Simulation summary

Within r2SCAN+U, CsFeNa2O3 in Cmcm is found to have a gain of the lowest order found, collinear or not, over the try's own of 0.0 meV per magnetic atom, a gain of a non-collinear order with the crystal held of 0.0 meV per magnetic atom, a gain of a non-collinear order over the lowest collinear one of 0.0 meV per magnetic atom, a gain of a non-coplanar order over the lowest flat or collinear one of 0.0 meV per magnetic atom, a lead of the lowest order, collinear or not, over parallel spins of 157 meV per magnetic atom and a magnetisation with spins free to turn of 0.00 T.
Within r2SCAN+U, Li4Fe7O12 in P21 is found to have a gain of the lowest order found, collinear or not, over the try's own of 0.0 meV per magnetic atom, a gain of a non-collinear order with the crystal held of 0.0 meV per magnetic atom, a gain of a non-collinear order over the lowest collinear one of 0.0 meV per magnetic atom, a gain of a non-coplanar order over the lowest flat or collinear one of 0.0 meV per magnetic atom, a lead of the lowest order, collinear or not, over parallel spins of 88 meV per magnetic atom and a magnetisation with spins free to turn of 0.00 T.